| formula | space group | case | functional | remark | result |
|---|---|---|---|---|---|
| alpha-TeO2 | P41212 | - | PBEsol | doubtful | mean nearest-neighbor separation 1.902 Å |
| tetragonal CuPt5Mg4(101) | P4/mmm, tetragonal | 11.6 Å film | HSE06 | - | E_vac − EF 3.8 eV |
| orthorhombic ZnBeS2 | Pna2_1, orthorhombic | - | LDA | - | computed largest energy gap near the Fermi level 3.305 eV; computed energy gap between occupied and unoccupied states 3.305 eV |
| tetragonal IrLaMgGe2 | I-4m2, tetragonal | - | optB86b-vdW | doubtful: it includes the strain energy of another functional's geometry | enthalpy of formation -0.7 eV/atom |